{"compound": "amorphous indium gallium zinc oxide with an atomic ratio of In:Ga:Zn = 2:1:1", "system": "Ga atom (bonded to 5 O; to 4 O without the defect; 2.38 Å from the defect) at interstitial H (charge +1; as a hydroxyl; nearest metals Ga at 2.4 Å, In at 2.7 Å, In at 2.8 Å, Ga at 2.9 Å and Zn at 3.0 Å)", "method": "r²SCAN", "remark": "not checked against measurements; a learned potential made the glass; without the cell's charged background, about 0.2 eV higher per unit of positive charge; with the core hole its sign may differ", "initial-state Ga 1s core-level binding energy shift relative to the Ga average in the defect-free film [eV]": 0.53, "Ga 1s binding energy shift without final-state effects, relative to the same atom in the absence of the defect [eV]": 0.30}
{"compound": "low-density amorphous InGaZnO4 (4.75 g/cm³)", "system": "In atom (with a share of the trapped electrons; neighbours O at 2.19 and 2.44 Å; nearest metal Zn at 3.35 Å; 2.91 Å from the defect) at an O vacancy holding one H (charge -1; as H on metal; the missing O was bonded to 3 In; nearest metals In at 2.0 Å, In at 2.6 Å, In at 2.9 Å, Zn at 3.1 Å and In at 3.6 Å)", "method": "HSE06 on r²SCAN geometries", "remark": "such values missed their lab check, which had only other elements; a learned potential made the glass; metals trap two of the electrons, and in HSE06 such forms are almost never as stable as charge +1", "¹¹⁵In quadrupolar coupling constant C_Q [MHz]": -302, "electric field gradient asymmetry parameter": 0.75}
{"compound": "CdS", "space_group": "P63mc", "system": "Al_Cd at the (0001) I2 stacking fault, charge state +1", "method": "r²SCAN", "net atomic charge of Al from Bader analysis, site nearest the fault plane [e]": 2.35, "nearest-neighbour distance of Al at the site closest to the fault plane [Å]": 2.295, "Bader charge on Al in the bulk-like region far from the fault [e]": 2.36, "nearest-neighbor distance of Al far from the fault [Å]": 2.295}
{"compound": "Ca5Ge3", "space_group": "I4/mcm", "system": "structure optimized with r2SCAN", "method": "LAK", "remark": "the structure isn't fully relaxed; its Fermi surface is small, so slight doping could change this greatly", "Sharvin conductance per unit area through the (001) plane [×10¹⁵ S/m²]": 0.0412, "Sharvin conductance per unit area through the (100) plane [×10¹⁵ S/m²]": 0.0366, "Sharvin conductance per unit area through the (110) plane [×10¹⁵ S/m²]": 0.0373, "Sharvin conductance per unit area through the (101) plane [×10¹⁵ S/m²]": 0.0380, "Sharvin conductance per unit area through the (111) plane [×10¹⁵ S/m²]": 0.0379}
{"compound": "one Pd atom on free-standing monolayer 1H-MoTe2 with one Te vacancy in the upper face", "method": "r²SCAN+rVV10", "remark": "this method missed its lab check", "binding strength at the deepest site, measured from the isolated atom (positive if bound) [eV]": 4.77, "energy at the top of the pass-through barrier, relative to the atom far from the sheet [eV]": -1.49, "energy change on moving one Pd atom from the bulk to its most stable site [eV]": -0.33, "transition-state energy for passing through the sheet, relative to bulk Pd [eV]": 2.95, "energy at the global minimum site vs. adatom on the pristine sheet [eV]": -1.90, "transition-state energy of through-layer migration, adatom on the pristine layer as reference [eV]": 1.39}
{"compound": "MgO", "space_group": "Fm-3m", "system": "Pb on Mg's site, in its lowest form at each charge", "method": "HSE", "remark": "not checked against measurements", "charge-state +2 relaxation volume, Fermi level pinned to the valence band edge [Å3]": 12.9, "Ω_rel for q = +2 with E_F at the conduction-band minimum [Å3]": 33.6, "gradient of formation energy against tensile biaxial strain, (001) plane, charge +2, p-type limit (E_F at VBM) [meV/%]": -183, "slope of defect formation energy vs. tensile strain, uniaxial stress along [110], charge +2, Fermi level at the valence band edge [meV/%]": -87}
{"compound": "tetragonal (P42/nmc) Hf0.5Zr0.5O2 doped with 6.25 at.% Si (cation basis)", "system": "epitaxial constraint: polar phase (001), biaxial strain +2%, orientation of lowest energy for this phase, 1 SQS, Hf15Zr15Si2O64", "method": "HSE06 on r²SCAN+rVV10 geometries", "remark": "the same calculation in r2SCAN+rVV10 missed its lab check; the tetragonal cell is distorted, and is tetragonal only on average", "excess energy over the monoclinic thin film [meV per formula unit]": 52.8}
{"compound": "model SiOCH: methylated a-SiO2, 2.8 Si-CH3 nm⁻², 1.4 OH nm⁻²", "system": "reaction C2H3O2* + H2O → AcOH + OH* at a full inhibitor layer of acetic acid (bound by AcOH + OH* → C2H3O2* + H2O; 0.7 per nm²), in-plane cell area 1.45 nm²", "method": "rev-vdW-DF2//r²SCAN+rVV10", "remark": "r2SCAN+rVV10 missed its lab check on layers' densities and losses; one patch of a glass that a learned potential made; the slab may have a lower form", "ΔE‡ (from the adsorbed state) [eV]": 0.46, "E_TS relative to the separated reactants [eV]": -0.02, "ΔE, separated reactants → adsorbed products [eV]": -0.44, "E(separated products) − E(separated reactants) [eV]": -0.05, "reaction energy for desorption of the gaseous product [eV]": 0.39}